Calculations on Ba1 O6 Pb1 Ti2 (Pmm2) with HSE06 yield a volume of 13 Å³/atom.